Calculated properties

When Nb2MoWS4Se4 (Pm) is calculated with MACE-MPA-0 (machine-learned potential) (remark: doubtful: it includes the strain energy of another functional's geometry), the energy of mixing from NbWS2Se2 and NbMoS2Se2 in the Pm structure is 0.917 meV/atom.